Computed values

## Ag2CdSnSe4 (space group I-4)
hybrid DFT (HSE06) results
remark: doubtful: it includes the strain energy of another functional's geometry
configurational energy (I-42m ordering taken as zero): -7.516 meV/atom

## Mg2PbHg9S6Te6 (space group Cm, #8)
DFT-PBEsol results
formation energy per atom: -0.25 eV per atom

## BaAuGa2 (space group Cmcm, #63)
DFT-PBEsol results
N(E) within ~0.2 eV of EF: 0.404 states/eV per atom
G_VRH: 22.48 GPa
isotropic Young's modulus in the Voigt–Reuss–Hill (VRH) scheme: 59.06 GPa
Poisson's ratio (Hill): 0.313
longitudinal wave velocity of the polycrystalline aggregate: 3.170 km s⁻¹
polycrystalline shear wave velocity: 1.653 km s⁻¹

## HfZr2CrC4 (space group C2/m)
DFT (r2SCAN) results
mean distance d_avg of the 6 nearest atoms from the Zr site: 2.323 angstrom

## Ag2TlNbO4 (space group I-42m), on the lattice of Na2TlNbO4
GW (G0W0@PBEsol) results
calculated minimum direct band gap: 3.277 eV

## Pb2LaTaO6 (space group C2/m, #12)
TASK results
calculated minimum direct band gap: 3.490 eV

## CoNiAl (space group P3m1, #156)
DFT-PBEsol results
atomic volume: 11.8 Å³/atom

## Ba5As2OSe (space group P4/mmm, #123)
hybrid DFT (HSE06) results
atomic volume: 34.5 Å³/atom

## NiAl3 (space group Pmmm), -0.8% biaxial strain in the (001) plane
DFT (r2SCAN) results
N(E) within ~0.2 eV of EF: 0.368 states/eV per atom
average vF: 8.071 10⁵ m/s
E_strain: 0.002 meV/atom
avg. in-plane stress (+ = tension): -0.341 GPa

## BeCd2SSe2 (space group Cm)
optB86b-vdW results
average electron effective mass: 0.14 m_e

## SrNiAgSi (space group R3m)
PBEsol+DMFT results
max. long-lived d moment (PM state): 0.066 μB
largest instantaneous d-electron local moment: 0.939 μB
mass enhancement m*/m: 1.164

## NbSn3S5Se3 (space group Cm)
optB88-vdW results
N(E) within ~0.4 eV of EF: 0.321 states/eV per atom

## Ge7Se6Te (space group C2/m, #12)
WC results
formation energy per atom: -0.26 eV per atom

## moly disulfide (space group P-6m2, #187)
DFT (LDA) results
calculated bandgap energy: 0.99 eV

## YLuTi2O6 (space group P-3m1, #164), with the lattice vectors of YLuAl2O6
DFT (LDA) results
magnetic moment: 0.00 μ_B/atom

## nickel digermanide (space group Cmce, #64), -2% isotropic strain within the (010) plane
DFT (r2SCAN) results
calculated bandgap energy: 0.00 eV